{"compound": "adsorbate-free W(110)", "system": "W atom (in F3W; bonded to 3 F, and to 2 W of the surface) of the adsorbed product of the step WF4* → WF3* + F* (earlier: WF6 dissociates at its bond to F, then the fragment gives F to the face), coverage 0.88 × 10¹⁴ cm⁻²", "method": "r²SCAN ΔSCF on r²SCAN+rVV10 geometries", "remark": "its lab check passed, but had no case like this; the product may have lower forms; less sure for a transition metal in a compound", "BE(W 4f7/2) relative to the Fermi edge with single-line experimental calibration [eV]": 31.97, "tungsten 4f7/2 core-electron binding energy shift (ΔCEBE) from the same level in the substrate [eV]": 0.58, "W 4f7/2 BE shift from the substrate line (initial-state part only) [eV]": 0.85, "final-state component of the W 4f7/2 CLS (referenced to the substrate line) [eV]": -0.27}
{"compound": "pair of identically oriented GaSe monolayers undergoing interlayer slip from AbbA BccB to AbbA CaaC stacking", "system": "biaxial strain of -4%, stacking sequence read from the bottom up, capital letters denote anions", "method": "r²SCAN+rVV10", "remark": "not checked against measurements; the shear stress is rough", "τ_max for interlayer sliding [MPa]": 236}